r²SCAN gives the V-Fe-Al compound VFe$_{14}$Al (Cmmm, orthorhombic) a states at the Fermi level of 0.54 per eV per atom.